Calculated properties

When monoclinic C6HBr2N3O6 (space group C2, No. 5) (at 3 GPa) is calculated with r2SCAN+D3(BJ), the lowest q = 0 optical phonon frequency ν_opt (minus sign if imaginary) is 51.53 cm^-1.

When tetragonal Pr2Hf2O5S2 (space group I4/mmm, No. 139) is calculated with MACE-MPA-0 (machine-learned potential) (remark: without LO-TO splitting), the highest phonon wavenumber at q = 0 (without LO–TO splitting) is 822 cm^-1.

When rhombohedral Bi3InS6 (space group R3m, No. 160) is calculated with PET-OMat-S+D3(BJ) (machine-learned potential), the cell volume per atom is 24.7 Å3/atom.

When orthorhombic TaCu3Al (space group Cmcm, No. 63) is calculated with LAK, the average DOS within approximately ±0.2 eV of the Fermi level is 0.328 states/eV per atom.